Simulation summary

Ga2SbAs (R3m) by PET-OMat-S (machine-learned potential) → formation energy per atom -0.21 eV per atom
monoclinic Zn4S3Te (No. 8) by MACE-MPA-0 (machine-learned potential) → formation energy per atom -0.68 eV per atom